compound; space group; functional; remark; E_f [eV per atom]
Ba2Li2STeF2; P4mm; DFT (LDA); doubtful: it includes the strain energy of another functional's geometry; -2.64
AgCrNb2; P4/mmm, no. 123; RPA@r²SCAN; -; 0.24
Ca2MgHgAs4; I-4m2; hybrid DFT (HSE06); doubtful: it includes the strain energy of another functional's geometry; -0.70
Al4Co5; I4/mmm, no. 139; PET-OMat-S (machine-learned potential); -; -0.28